DFT results

HISS gives a (100)-oriented surface of Ir-Rh compound Ir5Rh4 in I4/mmm (4.0 Å thick film) a theoretical band gap of 0.00 eV.
LAK predicts that Ti3NbZr2Ge2Si in Amm2 has a theoretical band gap of 0.00 eV.
GGA-PBEsol gives a (100)-oriented surface of Mg-Ag-Cu compound MgAg2Cu in I-4m2 (9.8 Å thick film) a theoretical band gap of 0.00 eV.
SCAN gives an isolated sheet of PbZnTe2 (lead zinc telluride) in R3m (3L) a theoretical band gap of 1.01 eV.